Simulation summary

1. tetragonal ZnBaSbF (P4/nmm): LAK theoretical bandgap energy 0.00 eV
2. orthorhombic Ge$_{2}$N$_{2}$O (Cmc2$_{1}$): HSEsol theoretical bandgap energy 4.35 eV